DFT results

Within r2SCAN+rVV10, RbPdScCl6 (P312) is found to have a μ_Pd of 1.25 Bohr magnetons and a μ_Cl of 0.10 Bohr magnetons.
CaCu3Co4O12 (Im-3) was studied in r2SCAN+U, where its bulk modulus B_0 equals 214 GPa.